Computed values

1. intermetallic TiRh2Cu in P4/mmm: r2SCAN transport spin polarization (negative if minority spins dominate) 0.00 %, smallest principal plasma frequency 3.26 eV, maximum plasma frequency over all directions 4.33 eV, ρ × λ 10.0 10⁻¹⁶ Ω m², best-axis resistivity scaling figure of merit ρ_0 × λ 8.4 10⁻¹⁶ Ω m², resistivity × electron MFP, worst axis 16.0 10⁻¹⁶ Ω m²
2. intermetallic La2MgNi9 in R3m: r2SCAN transport spin polarization (negative if minority spins dominate) -23 %, smallest principal plasma frequency 1.92 eV, maximum plasma frequency over all directions 2.30 eV, ρ × λ 21.3 10⁻¹⁶ Ω m², best-axis resistivity scaling figure of merit ρ_0 × λ 20.0 10⁻¹⁶ Ω m², resistivity × electron MFP, worst axis 24.6 10⁻¹⁶ Ω m²
3. hafnium copper germanide HfCuGe in Pnma: r2SCAN transport spin polarization (negative if minority spins dominate) 0.00 %, smallest principal plasma frequency 2.91 eV, maximum plasma frequency over all directions 3.87 eV, ρ × λ 19.3 10⁻¹⁶ Ω m², best-axis resistivity scaling figure of merit ρ_0 × λ 14.2 10⁻¹⁶ Ω m², resistivity × electron MFP, worst axis 25.0 10⁻¹⁶ Ω m²
4. barium copper germanide BaCu9Ge4 in I4/mcm: r2SCAN transport spin polarization (negative if minority spins dominate) 0.00 %, smallest principal plasma frequency 2.99 eV, maximum plasma frequency over all directions 3.40 eV, ρ × λ 28.0 10⁻¹⁶ Ω m², best-axis resistivity scaling figure of merit ρ_0 × λ 25.2 10⁻¹⁶ Ω m², resistivity × electron MFP, worst axis 36.3 10⁻¹⁶ Ω m²
5. Cu2HfGa in Fm-3m: r2SCAN transport spin polarization (negative if minority spins dominate) 0.00 %, smallest principal plasma frequency 5.98 eV, maximum plasma frequency over all directions 5.98 eV, ρ × λ 11.9 10⁻¹⁶ Ω m², best-axis resistivity scaling figure of merit ρ_0 × λ 11.9 10⁻¹⁶ Ω m², resistivity × electron MFP, worst axis 11.9 10⁻¹⁶ Ω m²
6. gamma titanium aluminide: r2SCAN transport spin polarization (negative if minority spins dominate) 0.00 %, smallest principal plasma frequency 3.68 eV, maximum plasma frequency over all directions 4.50 eV, ρ × λ 11.1 10⁻¹⁶ Ω m², best-axis resistivity scaling figure of merit ρ_0 × λ 10.1 10⁻¹⁶ Ω m², resistivity × electron MFP, worst axis 13.8 10⁻¹⁶ Ω m²
7. SrCo2Al9 in P6/mmm: r2SCAN transport spin polarization (negative if minority spins dominate) 0.00 %, smallest principal plasma frequency 2.95 eV, maximum plasma frequency over all directions 4.07 eV, ρ × λ 33.7 10⁻¹⁶ Ω m², best-axis resistivity scaling figure of merit ρ_0 × λ 23.6 10⁻¹⁶ Ω m², resistivity × electron MFP, worst axis 43.0 10⁻¹⁶ Ω m²
8. IrAl3 in P63/mmc: r2SCAN transport spin polarization (negative if minority spins dominate) 0.00 %, smallest principal plasma frequency 3.36 eV, maximum plasma frequency over all directions 3.60 eV, ρ × λ 27.6 10⁻¹⁶ Ω m², best-axis resistivity scaling figure of merit ρ_0 × λ 19.7 10⁻¹⁶ Ω m², resistivity × electron MFP, worst axis 34.5 10⁻¹⁶ Ω m²
9. nickel silicide Ni25Si9 in P-3: r2SCAN transport spin polarization (negative if minority spins dominate) 0.00 %, smallest principal plasma frequency 2.00 eV, maximum plasma frequency over all directions 2.47 eV, ρ × λ 19.6 10⁻¹⁶ Ω m², best-axis resistivity scaling figure of merit ρ_0 × λ 17.7 10⁻¹⁶ Ω m², resistivity × electron MFP, worst axis 25.2 10⁻¹⁶ Ω m²
10. intermetallic Zr5Co4Ni in Cmcm: r2SCAN transport spin polarization (negative if minority spins dominate) 0.00 %, smallest principal plasma frequency 1.84 eV, maximum plasma frequency over all directions 2.37 eV, ρ × λ 24.3 10⁻¹⁶ Ω m², best-axis resistivity scaling figure of merit ρ_0 × λ 19.5 10⁻¹⁶ Ω m², resistivity × electron MFP, worst axis 28.3 10⁻¹⁶ Ω m²
11. calcium rhodium germanide Ca2Rh12Ge7 in P-6: r2SCAN transport spin polarization (negative if minority spins dominate) 0.00 %, smallest principal plasma frequency 1.82 eV, maximum plasma frequency over all directions 2.27 eV, ρ × λ 30.8 10⁻¹⁶ Ω m², best-axis resistivity scaling figure of merit ρ_0 × λ 21.2 10⁻¹⁶ Ω m², resistivity × electron MFP, worst axis 39.8 10⁻¹⁶ Ω m²
12. zirconium titanium nitride Zr2TiN3 in P-3m1: r2SCAN transport spin polarization (negative if minority spins dominate) 0.00 %
13. FeGaAl in P4/nmm: r2SCAN transport spin polarization (negative if minority spins dominate) 0.00 %, smallest principal plasma frequency 0.84 eV, maximum plasma frequency over all directions 0.91 eV, ρ × λ 245.8 10⁻¹⁶ Ω m², best-axis resistivity scaling figure of merit ρ_0 × λ 239.0 10⁻¹⁶ Ω m², resistivity × electron MFP, worst axis 260.8 10⁻¹⁶ Ω m²
14. intermetallic HoIr in Pm-3m: r2SCAN transport spin polarization (negative if minority spins dominate) 0.00 %, smallest principal plasma frequency 3.85 eV, maximum plasma frequency over all directions 3.85 eV, ρ × λ 25.9 10⁻¹⁶ Ω m², best-axis resistivity scaling figure of merit ρ_0 × λ 25.9 10⁻¹⁶ Ω m², resistivity × electron MFP, worst axis 25.9 10⁻¹⁶ Ω m²
15. Ni6GaSi in P4/mmm: r2SCAN transport spin polarization (negative if minority spins dominate) -3 %, smallest principal plasma frequency 2.55 eV, maximum plasma frequency over all directions 2.69 eV, ρ × λ 17.1 10⁻¹⁶ Ω m², best-axis resistivity scaling figure of merit ρ_0 × λ 16.7 10⁻¹⁶ Ω m², resistivity × electron MFP, worst axis 18.0 10⁻¹⁶ Ω m²
16. intermetallic LiIr3 in Imm2: r2SCAN transport spin polarization (negative if minority spins dominate) 0.00 %, smallest principal plasma frequency 4.78 eV, maximum plasma frequency over all directions 7.77 eV, ρ × λ 7.7 10⁻¹⁶ Ω m², best-axis resistivity scaling figure of merit ρ_0 × λ 5.5 10⁻¹⁶ Ω m², resistivity × electron MFP, worst axis 11.0 10⁻¹⁶ Ω m²
17. intermetallic Rh5InGa4 in P4/mmm: r2SCAN transport spin polarization (negative if minority spins dominate) 0.00 %, smallest principal plasma frequency 4.62 eV, maximum plasma frequency over all directions 4.86 eV, ρ × λ 17.5 10⁻¹⁶ Ω m², best-axis resistivity scaling figure of merit ρ_0 × λ 17.3 10⁻¹⁶ Ω m², resistivity × electron MFP, worst axis 17.9 10⁻¹⁶ Ω m²
18. intermetallic ZrTa2Al4 in I4/mmm: r2SCAN transport spin polarization (negative if minority spins dominate) 0.00 %, smallest principal plasma frequency 2.15 eV, maximum plasma frequency over all directions 2.41 eV, ρ × λ 43.8 10⁻¹⁶ Ω m², best-axis resistivity scaling figure of merit ρ_0 × λ 41.6 10⁻¹⁶ Ω m², resistivity × electron MFP, worst axis 44.9 10⁻¹⁶ Ω m²
19. intermetallic Rh5HgGa4 in P4/mmm: r2SCAN transport spin polarization (negative if minority spins dominate) 0.00 %, smallest principal plasma frequency 4.19 eV, maximum plasma frequency over all directions 4.81 eV, ρ × λ 18.8 10⁻¹⁶ Ω m², best-axis resistivity scaling figure of merit ρ_0 × λ 17.4 10⁻¹⁶ Ω m², resistivity × electron MFP, worst axis 22.5 10⁻¹⁶ Ω m²
20. Ba2RhCu in P63/mmc: r2SCAN+rVV10 transport spin polarization (negative if minority spins dominate) 0.00 %, square root of the Fermi-surface average of v_F² 4.24 10⁵ m/s, smallest principal plasma frequency 1.76 eV, ρ × λ 52.3 10⁻¹⁶ Ω m², best-axis resistivity scaling figure of merit ρ_0 × λ 35.9 10⁻¹⁶ Ω m², resistivity × electron MFP, worst axis 67.7 10⁻¹⁶ Ω m²
21. intermetallic Gd2LuNi9 in R-3m: r2SCAN transport spin polarization (negative if minority spins dominate) -10 %, smallest principal plasma frequency 2.47 eV, maximum plasma frequency over all directions 3.09 eV, ρ × λ 16.5 10⁻¹⁶ Ω m², best-axis resistivity scaling figure of merit ρ_0 × λ 15.2 10⁻¹⁶ Ω m², resistivity × electron MFP, worst axis 19.7 10⁻¹⁶ Ω m²
22. Co2ZnSi in P4/mmm: r2SCAN transport spin polarization (negative if minority spins dominate) 0.00 %, smallest principal plasma frequency 4.11 eV, maximum plasma frequency over all directions 4.33 eV, ρ × λ 17.5 10⁻¹⁶ Ω m², best-axis resistivity scaling figure of merit ρ_0 × λ 15.0 10⁻¹⁶ Ω m², resistivity × electron MFP, worst axis 19.1 10⁻¹⁶ Ω m²
23. NbCoSi in Pnma: r2SCAN transport spin polarization (negative if minority spins dominate) 0.00 %, smallest principal plasma frequency 1.28 eV, maximum plasma frequency over all directions 1.84 eV, ρ × λ 46.6 10⁻¹⁶ Ω m², best-axis resistivity scaling figure of merit ρ_0 × λ 36.0 10⁻¹⁶ Ω m², resistivity × electron MFP, worst axis 66.1 10⁻¹⁶ Ω m²
24. intermetallic Ni5Al3 in Cmmm: r2SCAN transport spin polarization (negative if minority spins dominate) 0.00 %, smallest principal plasma frequency 3.38 eV, maximum plasma frequency over all directions 4.52 eV, ρ × λ 12.6 10⁻¹⁶ Ω m², best-axis resistivity scaling figure of merit ρ_0 × λ 10.7 10⁻¹⁶ Ω m², resistivity × electron MFP, worst axis 18.6 10⁻¹⁶ Ω m²
25. titanium copper silicide TiCuSi in Pnma: r2SCAN transport spin polarization (negative if minority spins dominate) 0.00 %, smallest principal plasma frequency 2.29 eV, maximum plasma frequency over all directions 3.21 eV, ρ × λ 18.7 10⁻¹⁶ Ω m², best-axis resistivity scaling figure of merit ρ_0 × λ 13.2 10⁻¹⁶ Ω m², resistivity × electron MFP, worst axis 23.8 10⁻¹⁶ Ω m²
26. CaNi2Al in Pmma: r2SCAN transport spin polarization (negative if minority spins dominate) 0.00 %, smallest principal plasma frequency 4.01 eV, maximum plasma frequency over all directions 4.83 eV, ρ × λ 12.1 10⁻¹⁶ Ω m², best-axis resistivity scaling figure of merit ρ_0 × λ 10.1 10⁻¹⁶ Ω m², resistivity × electron MFP, worst axis 14.4 10⁻¹⁶ Ω m²
27. intermetallic HoIrSn in P-62m: r2SCAN transport spin polarization (negative if minority spins dominate) 0.00 %, smallest principal plasma frequency 2.89 eV, maximum plasma frequency over all directions 4.28 eV, ρ × λ 18.3 10⁻¹⁶ Ω m², best-axis resistivity scaling figure of merit ρ_0 × λ 11.5 10⁻¹⁶ Ω m², resistivity × electron MFP, worst axis 26.1 10⁻¹⁶ Ω m²
28. intermetallic YSc3Ni4 in R-3m: r2SCAN transport spin polarization (negative if minority spins dominate) 0.00 %, smallest principal plasma frequency 4.42 eV, maximum plasma frequency over all directions 4.76 eV, ρ × λ 11.0 10⁻¹⁶ Ω m², best-axis resistivity scaling figure of merit ρ_0 × λ 10.6 10⁻¹⁶ Ω m², resistivity × electron MFP, worst axis 11.8 10⁻¹⁶ Ω m²
29. intermetallic Nb2W3Mo2 in I4/mmm: r2SCAN transport spin polarization (negative if minority spins dominate) 0.00 %, smallest principal plasma frequency 6.04 eV, maximum plasma frequency over all directions 7.16 eV, ρ × λ 9.2 10⁻¹⁶ Ω m², best-axis resistivity scaling figure of merit ρ_0 × λ 8.4 10⁻¹⁶ Ω m², resistivity × electron MFP, worst axis 11.2 10⁻¹⁶ Ω m²
30. Ir2Si in Pnma: r2SCAN transport spin polarization (negative if minority spins dominate) 0.00 %, smallest principal plasma frequency 2.72 eV, maximum plasma frequency over all directions 3.43 eV, ρ × λ 17.8 10⁻¹⁶ Ω m², best-axis resistivity scaling figure of merit ρ_0 × λ 15.4 10⁻¹⁶ Ω m², resistivity × electron MFP, worst axis 24.5 10⁻¹⁶ Ω m²
31. intermetallic MgHf2Al5 in Pbam: r2SCAN transport spin polarization (negative if minority spins dominate) 0.00 %, smallest principal plasma frequency 4.79 eV, maximum plasma frequency over all directions 5.29 eV, ρ × λ 15.6 10⁻¹⁶ Ω m², best-axis resistivity scaling figure of merit ρ_0 × λ 15.1 10⁻¹⁶ Ω m², resistivity × electron MFP, worst axis 16.5 10⁻¹⁶ Ω m²
32. intermetallic RbNi2Al9 in P6/mmm: r2SCAN transport spin polarization (negative if minority spins dominate) 0.00 %, smallest principal plasma frequency 2.88 eV, maximum plasma frequency over all directions 4.80 eV, ρ × λ 28.1 10⁻¹⁶ Ω m², best-axis resistivity scaling figure of merit ρ_0 × λ 18.2 10⁻¹⁶ Ω m², resistivity × electron MFP, worst axis 38.5 10⁻¹⁶ Ω m²